Computed values

Calculations on α-cristobalite SiO2(100) (P4_12_12) (5.0 Å film) with LDA yield an ionization potential of 8.60 eV. Experiment gives SiO2 (amorphous) an ionisation energy of 9.4 eV.

Calculations on a sheet of VSn2S3Se3 (Cm) (1 layer) with r2SCAN+rVV10 (remark: doubtful) yield an ionization potential of 5.91 eV.

With PBE, we obtain for substitutional arsenic on the selenium site (AsSe) (site 2 of 2) in a sheet of Al6Te2SSe3 (1 in 9) (remark: doubtful) an ionization potential of 5.28 eV.

Calculations on a (100)-oriented slab of Ga2Al2P3Cl3 (about 10 Å thick (on the ordered crystal's own axes), with As for the outermost P) with HSE06@PBE yield an ionization potential of 5.75 eV.